Simulation summary

am-Al2O3 with a surface OH concentration of 7.2 per nm², N atom (bonded to 2 C and Mo, and to Al of the surface) of intact adsorbed Mo(NMe2)4, coverage 0.90 per nm² / HSE06 ΔSCF on r2SCAN+rVV10 geometries (remark: not checked against measurements; one small patch, and a learned potential made the glass; the surface is metastable, as it has a lower form; at best metastable, as a reacted form is lower) / core-level N 1s binding-energy shift (relative to N bonded to 2 C and Mo in gaseous Mo(NMe2)4) 0.66 eV